DFT results

r2SCAN predicts that monoclinic B1 Ga1 H5 N1 O9 P2 (P2$_1$/c, No. 14) has a first-neighbor distance r(H–O) of 0.96 Å, a first-neighbor distance r(N–H) of 1.02 Å, a first-neighbor distance r(B–O) of 1.46 Å, a first-neighbor distance r(P–O) of 1.51 Å and a first-neighbor distance r(Ga–O) of 1.92 Å. r2SCAN predicts that orthorhombic Mg1 Rh2 Y2 (Immm, No. 71) has a first-neighbor distance r(Mg–Rh) of 2.65 Å and a first-neighbor distance r(Y–Rh) of 2.95 Å. r2SCAN gives trigonal F6 Hf1 Na1 Tl1 (P$\bar{3}$1c, No. 163) a first-neighbor distance r(Hf–F) of 2.01 Å, a first-neighbor distance r(Na–F) of 2.30 Å and a first-neighbor distance r(Tl–F) of 2.81 Å. r2SCAN predicts that monoclinic Au1 Ir1 La2 (P2$_1$/m, No. 11) has a first-neighbor distance r(La–Ir) of 2.88 Å and a first-neighbor distance r(Ir–Au) of 3.08 Å. r2SCAN gives monoclinic Ag1 Au1 Ca1 (C2/m, No. 12) a d$_{NN}$(Ag–Ag) of 2.74 Å, a first-neighbor distance r(Ag–Au) of 2.74 Å and a first-neighbor distance r(Ca–Au) of 3.07 Å. r2SCAN gives hexagonal Al1 Ce3 (P6$_3$/mmc, No. 194) a d$_{NN}$(Ce–Ce) of 3.04 Å and a first-neighbor distance r(Ce–Al) of 3.19 Å. r2SCAN gives orthorhombic Hf1 Si2 Zr3 (Fmm2, No. 42) a d$_{NN}$(Si–Si) of 2.63 Å, a first-neighbor distance r(Hf–Si) of 2.81 Å and a first-neighbor distance r(Zr–Si) of 2.81 Å. r2SCAN gives monoclinic Ac2 Cd1 O6 Tc1 (C2/m, No. 12) a first-neighbor distance r(Tc–O) of 2.02 Å, a first-neighbor distance r(Cd–O) of 2.25 Å and a first-neighbor distance r(Ac–O) of 2.48 Å. r2SCAN+rVV10 gives monoclinic Ag1 La4 S1 Se2 (P2/m, No. 10) a first-neighbor distance r(La–S) of 2.98 Å, a first-neighbor distance r(La–Se) of 3.00 Å and a first-neighbor distance r(Ag–La) of 3.06 Å. r2SCAN predicts that tetragonal Au1 Ga2 Ti3 (P4/mmm, No. 123) has a first-neighbor distance r(Ti–Ga) of 2.78 Å and a d$_{NN}$(Au–Au) of 2.84 Å. r2SCAN+rVV10 predicts that rhombohedral Cl6 Cs1 Na1 Sr2 (R3, No. 146) has a first-neighbor distance r(Sr–Cl) of 2.84 Å, a first-neighbor distance r(Na–Cl) of 2.89 Å and a first-neighbor distance r(Cs–Cl) of 3.34 Å. r2SCAN gives tetragonal Y5 Zn3 (P4/mmm, No. 123) a first-neighbor distance r(Y–Zn) of 3.08 Å. r2SCAN+U predicts that trigonal Li1 Mo3 O8 Y1 (P3m1, No. 156) has a first-neighbor distance r(Li–O) of 1.75 Å, a first-neighbor distance r(Mo–O) of 2.01 Å and a first-neighbor distance r(Y–O) of 2.31 Å. r2SCAN predicts that hexagonal Cu1 S7 Si1 Tm3 (P6$_3$, No. 173) has a first-neighbor distance r(Si–S) of 2.11 Å, a first-neighbor distance r(Cu–S) of 2.21 Å and a first-neighbor distance r(Tm–S) of 2.71 Å. r2SCAN gives hexagonal Ca1 La4 O13 Si3 (P6$_3$, No. 173) a first-neighbor distance r(Si–O) of 1.62 Å, a first-neighbor distance r(La–O) of 2.32 Å and a first-neighbor distance r(Ca–O) of 2.37 Å. r2SCAN+rVV10 predicts that Sr2TbPaP4 (P2/m) has a first-neighbor distance r(Pa–P) of 2.75 Å, a first-neighbor distance r(Tb–P) of 2.85 Å and a first-neighbor distance r(Sr–P) of 3.04 Å. r2SCAN gives tetragonal Hf1 Pd6 Ti1 (P4/mmm, No. 123) a d$_{NN}$(Pd–Pd) of 2.76 Å, a first-neighbor distance r(Ti–Pd) of 2.76 Å and a first-neighbor distance r(Hf–Pd) of 2.79 Å. r2SCAN predicts that tetragonal Nd1 Ni2 Sn2 (I4/mmm, No. 139) has a first-neighbor distance r(Ni–Sn) of 2.49 Å and a first-neighbor distance r(Nd–Ni) of 3.41 Å. r2SCAN gives Mg4RhAu2 (R-3m) a first-neighbor distance r(Mg–Au) of 2.72 Å and a first-neighbor distance r(Mg–Rh) of 2.75 Å. r2SCAN+rVV10 predicts that monoclinic C$_3$H$_6$N$_8$O (P2$_1$/c, No. 14) has a first-neighbor distance r(H–N) of 1.02 Å, a first-neighbor distance r(C–N) of 1.29 Å, a d$_{NN}$(N–N) of 1.31 Å and a first-neighbor distance r(C–O) of 1.36 Å. r2SCAN predicts that tetragonal As3 Rh4 Ti1 Y2 (P$\bar{4}$m2, No. 115) has a first-neighbor distance r(Rh–As) of 2.41 Å, a first-neighbor distance r(Ti–Rh) of 2.51 Å and a first-neighbor distance r(Y–As) of 3.02 Å. r2SCAN predicts that tetragonal Ca1 In2 Sc1 (P4/mmm, No. 123) has a first-neighbor distance r(Ca–In) of 3.24 Å and a first-neighbor distance r(Sc–In) of 3.24 Å. r2SCAN+rVV10 gives monoclinic Ba1 Br5 Hg1 Rb1 (C2/c, No. 15) a first-neighbor distance r(Hg–Br) of 2.63 Å, a first-neighbor distance r(Ba–Br) of 3.07 Å and a first-neighbor distance r(Rb–Br) of 3.30 Å. r2SCAN+U+rVV10 gives RbAg2MnCl8 (P-1) a first-neighbor distance r(Mn–Cl) of 2.31 Å, a first-neighbor distance r(Ag–Cl) of 2.43 Å and a first-neighbor distance r(Rb–Cl) of 3.34 Å. r2SCAN+U predicts that Ba2CrO3Cl (P4/nmm) has a first-neighbor distance r(Cr–O) of 1.87 Å, a first-neighbor distance r(Ba–O) of 2.69 Å and a first-neighbor distance r(Ba–Cl) of 3.11 Å. r2SCAN predicts that YFe4Sn6 (I-42m) has a d$_{NN}$(Fe–Fe) of 2.41 Å, a first-neighbor distance r(Fe–Sn) of 2.60 Å and a first-neighbor distance r(Y–Sn) of 3.25 Å. r2SCAN+rVV10 predicts that monoclinic Hf1 Sc2 Te4 (C2/m, No. 12) has a first-neighbor distance r(Hf–Te) of 2.87 Å and a first-neighbor distance r(Sc–Te) of 2.88 Å. r2SCAN predicts that tetragonal Pd6 Sc1 Y1 (P4/mmm, No. 123) has a d$_{NN}$(Pd–Pd) of 2.80 Å, a first-neighbor distance r(Sc–Pd) of 2.80 Å and a first-neighbor distance r(Y–Pd) of 2.86 Å. r2SCAN+rVV10 gives triclinic C$_{10}$H$_{12}$CuN$_8$O (P$\bar{1}$, No. 2) a first-neighbor distance r(O–H) of 0.98 Å, a first-neighbor distance r(C–H) of 1.08 Å, a d$_{NN}$(N–N) of 1.15 Å, a first-neighbor distance r(C–N) of 1.34 Å and a first-neighbor distance r(Cu–N) of 1.99 Å. r2SCAN gives MgNi2Pt9 (P4/mmm) a first-neighbor distance r(Ni–Pt) of 2.70 Å, a d$_{NN}$(Pt–Pt) of 2.71 Å and a first-neighbor distance r(Mg–Pt) of 2.74 Å. r2SCAN predicts that tetragonal Cr1 Ta4 (I4/m, No. 87) has a first-neighbor distance r(Ta–Cr) of 2.69 Å. r2SCAN predicts that full-Heusler Li$_2$CaSn has a first-neighbor distance r(Li–Ca) of 3.00 Å and a first-neighbor distance r(Li–Sn) of 3.00 Å.